Simulation summary

- Co1 In4 Rh1 in Pmmm, No. 47, 1 + 1 superlattice: DFT-PBEsol N(E) within ~0.4 eV of EF 0.587 states/eV per atom
- B2 CoGa: WC N(E) within ~0.4 eV of EF 0.623 states/eV per atom
- S4 Se3 Sn2 Te1 Zr2 in P3m1, No. 156, 2 + 2 superlattice: r2SCAN+D3(BJ) N(E) within ~0.4 eV of EF 0.172 states/eV per atom
- Ga1 In1 Pt2 Si2 in P-4m2, No. 115, 1 + 1 superlattice: hybrid DFT (HSE06) N(E) within ~0.4 eV of EF 0.265 states/eV per atom
- Zr4SeS in C2/m: optPBE-vdW N(E) within ~0.4 eV of EF 0.617 states/eV per atom
- Hg1 Se1 Te2 Zn2 in C222, No. 21: DFT (r2SCAN) N(E) within ~0.4 eV of EF 0.037 states/eV per atom
- Sr2Pt6BC in P4mm, 1 + 1 superlattice: DFT (r2SCAN) N(E) within ~0.4 eV of EF 0.262 states/eV per atom
- Ba1 Eu1 Ge1 Si3 Zn4 in Amm2, No. 38, 1 + 1 superlattice: MGGAC (remark: doubtful) N(E) within ~0.4 eV of EF 0.429 states/eV per atom
- LaFeC2 in Cc: DFT-PBEsol N(E) within ~0.4 eV of EF 0.620 states/eV per atom, spin polarization ratio near the Fermi energy -52.53 %, largest local magnetic moment (spin contribution) 0.946 Bohr magnetons
- Nb2Ta2Co6AgIr in R3m, 1 + 1 superlattice: BLYP N(E) within ~0.4 eV of EF 1.346 states/eV per atom
- Mo1 O8 Sn2 W1 in Pmm2, No. 25, 2 + 2 superlattice: WC N(E) within ~0.4 eV of EF 0.560 states/eV per atom
- B1 Pt2 in Pnnm, No. 58: DFT (r2SCAN) N(E) within ~0.4 eV of EF 0.269 states/eV per atom, Voigt–Reuss–Hill shear modulus 65.16 GPa, polycrystalline Young's modulus (Hill) 179.3 GPa, Poisson's ratio from the Hill-averaged bulk and shear moduli 0.376, longitudinal sound speed in the polycrystalline material 4.395 km s⁻¹, transverse elastic wave velocity in the polycrystal 1.960 km s⁻¹
- In2 Rh1 Y1 in Cmcm, No. 63: vdW-DF-cx N(E) within ~0.4 eV of EF 0.556 states/eV per atom
- Ge1 N2 Sn1 Ti6 in Amm2, No. 38, 1 + 1 superlattice: DFT-PBEsol N(E) within ~0.4 eV of EF 0.614 states/eV per atom, Voigt–Reuss–Hill shear modulus 84.16 GPa, polycrystalline Young's modulus (Hill) 215.4 GPa, highest Γ-point phonon frequency of the simulation cell 592.7 cm-1, Poisson's ratio from the Hill-averaged bulk and shear moduli 0.280, longitudinal sound speed in the polycrystalline material 6.730 km s⁻¹
- Cu3 Sn1 in I4/mmm, No. 139: PBEsol+SOC N(E) within ~0.4 eV of EF 0.259 states/eV per atom
- ZrTl6 in Fm-3m: DFT-PBEsol N(E) within ~0.4 eV of EF 0.527 states/eV per atom